Crystal, Space group, Case, Functional, Remark, Result
ordered InTe0.5Se0.5, "Pmn2_1, #31", "freestanding sheet, 2 layers", r2SCAN+D3(BJ), -, mean nearest-neighbour (NN) spacing 2.700 Å; height difference Δz between the highest and lowest atoms 14.48 Å; average spacing between adjacent layers 8.768 Å
ordered LuTa0.5Nb0.5O4, "P2, #3", "P_O (site 2 of 4), 1 in 16", GGA-PBEsol, doubtful: it includes the strain energy of another functional's geometry, substitutional energy 7.82 eV
CoCu2Ti, "Pmmm, #47", "(110)-oriented surface, 4.3 Å film", GGA-PBE, doubtful, DOS within ~0.2 eV of EF 1.143 states/eV per atom; spin polarisation near the Fermi level 9.75 %; highest spin moment of any atom 0.135 μB
CoFeMnNi5, "P4/mmm, #123", "neutral V_Ni (next to 2 Co, 2 Fe, 2 Mn and 6 Ni), 32-atom cell, from the pure elements", MACE-MPA-0 (machine-learned potential), -, energy of formation 1.82 eV
W3MoGeSi7, Pmm2, "neutral Si vacancy (site 4 of 5), 24-atom cell", r²SCAN, -, "avg. 1NN radial relaxation around the defect (+ outward, − inward) -0.025 Å; max. displacement of host atoms 0.132 Å"
dhcp aluminum, -, "(0001)-oriented surface, 7.1 Å film", r²SCAN, -, DOS within ~0.2 eV of EF 0.328 states/eV per atom
zinc-blende GaP, F-43m, "neutral Ga vacancy, 32-atom cell, Ga-rich", DFT-LDA, -, energy of formation 4.42 eV
ScAlO3, R3c, "(11-20) surface, 7.6 Å film", vdW-DF-C09, doubtful: it includes the strain energy of another functional's geometry, E_surf 1.96 J/m²